Simulation summary

PBEsol run on scandium monoselenide in Fm-3m, using the ScS cell parameters finished: DOS within ~0.2 eV of EF = 0.472 states/eV per atom, average band velocity magnitude at EF = 7.880 10⁵ m/s, G_VRH = 63.66 GPa, E_VRH = 168.9 GPa, single-crystal elastic constant C11 = 405.2 GPa, single-crystal elastic constant C12 = 40.43 GPa
PBEsol run on IrLi in P-6m2, under +6.75% shear between [0001] and [11-20] finished: DOS within ~0.2 eV of EF = 0.637 states/eV per atom, E_strain = 5.017 meV/atom, τ = 1.756 GPa
WC run on TiFeO3 in R3c finished: DOS within ~0.2 eV of EF = 0.496 states/eV per atom, spin polarization ratio near the Fermi energy = -100 %, max. atomic spin moment ms = 3.342 μ_B; vs lab value: TiFeO3 (R-3): ordered moment = 4 μB (for Fe, approximate, neutron diffraction)
PBEsol run on W3Ta2 in Fmmm, biaxial ε∥ = -1.2%, (010) plane finished: DOS within ~0.2 eV of EF = 0.519 states/eV per atom, E_strain = 6.217 meV/atom, ⟨σ∥⟩ (tension positive) = -5.424 GPa
PBE run on NbReS2Se2 in R3m, at 3 GPa finished: DOS within ~0.2 eV of EF = 0.503 states/eV per atom
r2SCAN run on Ca2TiTaO6 in P4/mmm finished: DOS within ~0.2 eV of EF = 0.205 states/eV per atom
vdW-DF2 run on vanadium(III) oxychloride in Pmmn finished: DOS within ~0.2 eV of EF = 0.680 states/eV per atom, spin polarization ratio near the Fermi energy = 100 %, max. atomic spin moment ms = 1.958 μ_B; vs lab value: ordered moment = 1.48 μB (orthorhombic, for V, 4 K)
PBEsol run on Cr2O3S3 in Cmmm finished: DOS within ~0.2 eV of EF = 0.449 states/eV per atom